First-principles data

HSE06+D3 gives aluminum thiophosphate (P222) a magnetic moment per atom of 0.0 Bohr magnetons per atom.

r2SCAN predicts that Na₄Ti₄SnO₁₂ (P3) has a magnetic moment per atom of 0.0 Bohr magnetons per atom.

r²SCAN+rVV10 predicts that CaZn₂Sb₂ (P-3m1) has a magnetic moment per atom of 0.0 Bohr magnetons per atom.

r²SCAN+rVV10 predicts that cesium silver bismuth bromide double perovskite has a magnetic moment per atom of 0.0 Bohr magnetons per atom.

r2SCAN predicts that LuCoSi₃ (Cmmm) has a magnetic moment per atom of 0.0 Bohr magnetons per atom.

r²SCAN+rVV10 predicts that ordered InI₀.₅Br₀.₅ (Fm-3m) has a magnetic moment per atom of 0.0 Bohr magnetons per atom.

r2SCAN predicts that KBiO2 (C2/c) has a magnetic moment per atom of 0.0 Bohr magnetons per atom.

PBE gives RhTa₂Se₅ (Cmcm) a magnetic moment per atom of 0.0 Bohr magnetons per atom.

r2SCAN predicts that Li4Be2AlGe (P-6m2) has a magnetic moment per atom of 0.0 Bohr magnetons per atom.

r²SCAN+rVV10 predicts that B2 rubidium fluoride has a magnetic moment per atom of 0.0 Bohr magnetons per atom.

r2SCAN gives Li2CaBi2 (I4/mmm) a magnetic moment per atom of 0.0 Bohr magnetons per atom.

r2SCAN predicts that Li8As2Te (Immm) has a magnetic moment per atom of 0.0 Bohr magnetons per atom.

r2SCAN gives Ca₄GeSeS₄ (Pmn2₁) a magnetic moment per atom of 0.0 Bohr magnetons per atom.

PBEsol gives CsSn₅ (P6/mmm) a magnetic moment per atom of 0.0 Bohr magnetons per atom.

r2SCAN gives Ba₂LuPaO₆ (Fm-3m) a magnetic moment per atom of 0.0 Bohr magnetons per atom.

r2SCAN predicts that LiMgPd₂ (P4/mmm) has a magnetic moment per atom of 0.0 Bohr magnetons per atom.